Cd6S2SeTe3 [Cm], +2% biaxial strain in the (001) plane; HSEsol; calculated band gap E<sub>g</sub> 1.1 eV
C<sub>14</sub>H<sub>8</sub>ClNO<sub>2</sub> [P2<sub>1</sub>2<sub>1</sub>2<sub>1</sub>], under 3 GPa pressure; DSH; calculated band gap E<sub>g</sub> 3.6 eV
Mg2LaSmCu4 [P-6m2], -0.5% uniaxial strain along [0001]; HSE06; calculated band gap E<sub>g</sub> 0.0 eV
ZrHf2GeSe8 [Cmmm]; M06-SX; calculated band gap E<sub>g</sub> 0.0 eV
MnFeGe<sub>2</sub> [P4/mmm], under biaxial strain of -2.25% in the (100) plane, other dimensions fixed; N12; calculated band gap E<sub>g</sub> 0.0 eV
NpRh<sub>2</sub>Ge<sub>2</sub> [I4/mmm], ε_[001] = +3%, uniaxial; HSE06; calculated band gap E<sub>g</sub> 0.0 eV
carbon dioxide [Pnma], under 1 GPa pressure; DD-RSH-CAM; calculated band gap E<sub>g</sub> 12.2 eV
VRh [Pmma]; HSE06; calculated band gap E<sub>g</sub> 0.0 eV
K<sub>6</sub>Na<sub>6</sub>BiP<sub>3</sub> [Cm]; EV93; calculated band gap E<sub>g</sub> 0.4 eV
HfTaSnSe<sub>6</sub> [P3m1]; r2SCAN+D3(BJ); calculated band gap E<sub>g</sub> 0.0 eV
Na<sub>2</sub>BrI [R-3m]; HSE06; calculated band gap E<sub>g</sub> 4.3 eV
Ba4Ta2O9 [P63/m], +2.4% uniaxial strain along [1-100]; LC-ωPBE; calculated band gap E<sub>g</sub> 11.0 eV